Compound & Space group & Case & Theory & Remark & Result \\
\hline
TiP-type ZrAs & P63/mmc & neutral H interstitial, 32-atom cell, Zr-rich & r2SCAN & doubtful: it includes the strain energy of another functional's geometry & formation enthalpy 0.8 eV \\
ruthenium cobalt silicide RuCo3Si8 & Cmmm & - & PBEsol & - & cell volume per atom 13 Å³/atom \\
barium zinc oxide BaZnO2 & P3_121 & (10-10)-oriented surface, film thickness 11.9 Å & vdW-DF-C09 & - & EA 1.7 eV \\
calcite-type GaBO3 & R-3c & Zn substituting for B, 1 in 8 & PBEsol & - & substitutional energy 6.2 eV \\